Fe5Co6Al [Immm] by r²SCAN => lowest formation energy of an A_B + B_A antisite defect pair -0.06 eV
rhombohedral YSbO3 [R-3] by HSE06 => theoretical E_g (direct) 4.78 eV